First-principles data

With r²SCAN+DMFT at 600 K with a fixed double counting, we obtain for V5Te8 (C2/m) a spectral weight on magnetic ions normalised to the total at the poorer edge of the DMFT energy gap, assigned 0 if there is no gap or a broad band sets it of 0.00 %.
Calculations on MgRh8Sn2 (Immm) with PBEsol+DMFT at 600 K with a fixed double counting yield a spectral weight on magnetic ions normalised to the total at the poorer edge of the DMFT energy gap, assigned 0 if there is no gap or a broad band sets it of 0.00 %.
Calculations on FeAl (iron monoaluminide) (P4/mmm) with r²SCAN+DMFT at 600 K with a fixed double counting yield a spectral weight on magnetic ions normalised to the total at the poorer edge of the DMFT energy gap, assigned 0 if there is no gap or a broad band sets it of 0.00 %.
Calculations on Ba3Ti2O6 (I4/mmm) with PBEsol+DMFT at 600 K yield a spectral weight on magnetic ions normalised to the total at the poorer edge of the DMFT energy gap, assigned 0 if there is no gap or a broad band sets it of 0.00 %.